Calculated properties

monoclinic HfO2(001) surface after amination, with 3.8 bridging NH2 per nm² and 3.8 bridging OH per nm², band of the O-H stretch of hydrogen-bonded OH bonded to two Hf (the higher in wavenumber of 2 such; one mode per cell) at the reacting site after the step N-H* + HfCl4 → N-HfCl3* + HCl, supercell cross-section 1.1 nm² by r2SCAN+rVV10 (remark: such values missed their lab check in r2SCAN+rVV10; the product may have lower forms; rough for a hydrogen-bonded group) -> anharmonicity-corrected wavenumber (Morse model) 2596 cm^-1
α-cristobalite SiO2(101) surface with 4.9 single silanol groups per nm², band of the O-H stretch of weakly hydrogen-bonded OH bonded to Si (the higher in wavenumber of 2 such; 2 modes per cell) at the reacting site before the step O-H* + SiMe3(OMe) → O-SiMe2(OMe)* + CH4, supercell cross-section 1.6 nm² by r2SCAN+rVV10 (remark: such values missed their lab check in r2SCAN+rVV10; rough for a hydrogen-bonded group) -> anharmonicity-corrected wavenumber (Morse model) 3582 cm^-1
zinc-blende ZnS(110), with one H2S for each top Zn, a third of them split into SH and H, band of the less bonded S-H stretch of hydrogen-bonded SH2 bonded to Zn (one mode per cell), 1.2 nm² cell by r2SCAN+rVV10 (remark: rough for a hydrogen-bonded group) -> anharmonicity-corrected wavenumber (Morse model) 2283 cm^-1
β-Si3N4(0001) with 6.0 NH2/nm² and 6.0 NH/nm², band of the antisymmetric N-H stretch of weakly hydrogen-bonded NH2 bonded to Hf and Si (the lower in wavenumber of 2 such; one mode per cell) at the reacting site after the step N-H* + N-Hf(NH2)3* → (N)2Hf(NH2)2* + NH3 (earlier: HfCl4 binds at N-H and loses Cl as HCl, then NH3 replaces the grafted group's Cl with NH2, releasing HCl (three times)), supercell cross-section 1.5 nm² by r2SCAN+rVV10 (remark: such values missed their lab check in r2SCAN+rVV10; the product may have lower forms; rough for a hydrogen-bonded group) -> anharmonicity-corrected wavenumber (Morse model) 3338 cm^-1